{"formula": "WMo3Te8", "sg": "Pmm2", "xc": "DFT-LDA", "formation energy [eV/atom]": -0.2}
{"formula": "MoReSe4", "sg": "P-6m2", "xc": "rVV10", "formation energy [eV/atom]": -0.3}